Computed values

Formula, Symmetry, System, Theory, Remark, Result
isolated neutral Br–Rb atom pair, -, "for the lowest state found, signed by the polarity of the rubidium end", scalar-relativistic r2SCAN, -, dipole moment (0.3 Å apart) -0.23 D; dipole moment (0.35 Å apart) -1.62 D; dipole moment (0.4 Å apart) 0.64 D; dipole moment (0.45 Å apart) 0.81 D; dipole moment (0.5 Å apart) 0.69 D; dipole moment (0.6 Å apart) 1.07 D
amorphous Si3N4 with 4.3 NH2 and 4.3 NH per nm², -, "bis(tert-butylimido)bis(dimethylamido)molybdenum adsorbed on a full inhibitor layer of butanal (bound by butanal → C4H8O*; 0.9 per nm²), 1.16 nm² cell", HSE06-D3(BJ)//r2SCAN+rVV10, not checked against measurements; crowded by its periodic images; one patch of a glass that a learned potential made; the slab has a lower form, molecular adsorption energy (negative if bound) -1.33 eV
Zr3Ga5, Cmcm, "r2SCAN structure, axes b < a < c", HSE06 + Boltzmann transport with a constant mean free path, not checked against measurements, "transverse orbital magnetoresistance Δρ/ρ (averaged over three axes, with field times mean free path at 100 T nm) 3.0 %; transverse orbital magnetoresistance Δρ/ρ (averaged over three axes, with field times mean free path at 1000 T nm) 58 %; longitudinal orbital magnetoresistance Δρ/ρ (averaged over three axes, with field times mean free path at 100 T nm) 1.3 %; longitudinal orbital magnetoresistance Δρ/ρ (averaged over three axes, with field times mean free path at 1000 T nm) 22 %"
MoCl2* + H* → MoCl* + HCl* on Mo(110), -, -, RPBE//rev-vdW-DF2, this method puts whole depositions too far uphill, reaction energy (each species adsorbed separately) 2.38 eV
"single Mo atom on Se-deficient freestanding monolayer 1T-HfSe2, with a closest pair of Se atoms removed from the top and bottom surfaces", -, -, RPBE on r2SCAN+rVV10 geometries, the same calculation in r2SCAN+rVV10 missed its lab check; may not be converged; includes a lasting relaxation of the sheet; the empty opening is metastable, energy relative to the free atom (at the transition state for passing through) -2.28 eV; energy relative to an adatom on the pristine sheet (at the transition state for passing through) 0.57 eV
additional tungsten atom in the amorphous Pd78Cu6Si16 matrix, -, "relaxed from the largest voids, site-averaged", PBEsol on r2SCAN geometries, the same calculation in r2SCAN missed its lab check; a learned potential made the glass; single hops understate the barrier to diffusion, barrier of the easiest single hop 0.97 eV
the aqueous cleavage of the Ge-Ge bond of GeH2(OH)-GeH3 (a cluster model of germanium) by HF, -, "3 further explicit waters, etchant at 1 mol/L, associative path", ωB97M-V/C-PCM//B3LYP-D4, this method missed its lab check, "Gibbs energy of the reactant complex relative to the separated reactants (25 °C) 19.4 kJ/mol; Gibbs energy of the first transition state relative to the separated reactants (Ge-F forms and 4 H transfers, 25 °C) 72.9 kJ/mol; Gibbs energy of the first intermediate relative to the separated reactants (adduct, 25 °C) 5.0 kJ/mol; Gibbs energy of the second intermediate relative to the separated reactants (with the bond broken and a new group on the center, 25 °C) 162.3 kJ/mol; Gibbs energy of the product complex relative to the separated reactants (25 °C) 5.1 kJ/mol"
the gas-phase dissociative ionization e⁻ + RuOCl2 → RuCl2 + O⁺ + 2 e⁻, -, -, B2GP-PLYP-D3(BJ)//ωB97X-D3(BJ), not checked against measurements; a ground state's spin is unsure, thermochemical threshold energy at 0 K 18.35 eV
free-standing (001) slab of monoclinic (P21/c) Hf0.5Zr0.5O2 with 6 cation layers, -, "alternating planes of hafnium and zirconium, uptake of 1 HF per 27 Å² cell on each face", HSE06 on r2SCAN+rVV10 geometries, not checked against measurements; sensitive to the arrangement of H; the k-mesh can miss a band edge, ionisation energy (face with the higher vacuum level) 8.68 eV; ionisation energy (face with the lower vacuum level) 8.58 eV; electron affinity (face with the higher vacuum level) 3.13 eV; electron affinity (face with the lower vacuum level) 3.03 eV; calculated band gap (counting any surface states) 5.5 eV
"CH3C(O)CHC(CH2)O(ads) → CH2C(O)CHC(CH2)O(ads) + H(ads) on NiSi(010) (Ni/Si termination, b < a < c)", -, -, RPBE//rev-vdW-DF2, -, activation barrier from the adsorbed reactant 1.10 eV
amorphous In-Ga-Zn oxide (In:Ga:Zn = 1:3:2), -, "In atom (bonded to 4 O at 2.02 to 2.08 Å), defect-free, quenched sample 7", HSE06 on r2SCAN geometries, "such values missed their lab check, which had only other elements; a learned potential made the glass", quadrupole coupling C_Q of ¹¹⁵In 114 MHz
H2O on O-precovered Ru(10-15) (13.3 O/nm²), -, cell cross-section 1.35 nm^2, r2SCAN+rVV10//rev-vdW-DF2, "the same calculation in rev-vdW-DF2 missed its lab check on clean surfaces; the layer rearranges into a higher form than its reference, and a lower one may exist; the search may have missed a lower arrangement of the layer", adsorption energy (negative if bound) -0.89 eV; change in adsorption energy from the clean surface (positive if weaker) 0.11 eV
splitting of surface-bound CCCC into 2 surface-bound C2 fragments on aluminum-terminated RuAl(100), -, -, rev-vdW-DF2, this method missed its lab check, activation barrier from the adsorbed reactant 0.58 eV
cuprite Cu2O, -, "vacancy–H defect pair (V_Cu–H_i), charge 0, atom: O with 3 Cu at 1.85 Å, 1.3 Å from the defect", PBEsol ΔSCF on r2SCAN geometries, such values missed their lab check, core-level O 1s binding-energy shift (relative to the perfect crystal) -0.69 eV
a-In–Ga–Zn–O with cation ratio In:Ga:Zn = 2:1:3, -, "O atom (neighbours Ga at 1.86 Å (which has 3 O), In at 2.14 Å (5 O), In at 2.16 Å (6 O); 2.9 Å from the defect) at an O vacancy (charge +1; the missing O was bonded to 1 In, 1 Ga and 2 Zn; nearest metals Ga at 1.8 Å, Zn at 2.2 Å, Zn at 2.3 Å, In at 2.5 Å and Zn at 3.5 Å)", LAK on r2SCAN geometries, a learned potential made the glass; this form is never the stable one in HSE06, net s spin on the atom (in its PAW sphere) 0.005 electrons; net p spin on the atom (in its PAW sphere) 0.044 electrons
gaseous BH2(NH3), -, name: amminedihydridoboron, binary-encounter-Bethe (BEB) theory on Hartree-Fock orbitals with an ωB97M-V threshold, not checked against measurements, total electron-impact ionization cross section at 8 eV 0.604 Å²; total electron-impact ionization cross section at 10 eV 1.13 Å²; total electron-impact ionization cross section at 12 eV 1.55 Å²; total electron-impact ionization cross section at 15 eV 2.38 Å²; total electron-impact ionization cross section at 20 eV 3.55 Å²; total electron-impact ionization cross section at 30 eV 5.35 Å²